DFT results

Compound, Space group, Functional, Remark, ω_max(Γ) [1/cm]
HfZr2S2Se4, P3m1, rev-vdW-DF2, without LO-TO splitting, 312
NbPSe, "P4/nmm, No. 129", PET-OMat-S (machine-learned potential), without LO-TO splitting, 356
MgZn₅Se₂Te₄, "P3m1, No. 156", GGA-PBEsol, without LO-TO splitting, 303
V₃W₃RhGa, "R3, No. 146", PET-OMat-S (machine-learned potential), without LO-TO splitting, 307